rhombohedral Ga3Al4P2As5 in R3m, Te_As (site 1 of 5), substituted fraction x = 1/15 by r²SCAN -> computed width of the largest electronic gap close to EF 1.556 eV, computed energy gap between occupied and unoccupied states 0.000 eV
monoclinic Na2AcBiSe4 in P2/m by optB86b-vdW -> computed width of the largest electronic gap close to EF 1.446 eV, computed energy gap between occupied and unoccupied states 1.446 eV
cubic Na3PoF in Pm-3m by HISS -> computed width of the largest electronic gap close to EF 2.631 eV, computed energy gap between occupied and unoccupied states 2.631 eV
AgBC4N4 in P-43m by HISS -> computed width of the largest electronic gap close to EF 6.949 eV, computed energy gap between occupied and unoccupied states 6.949 eV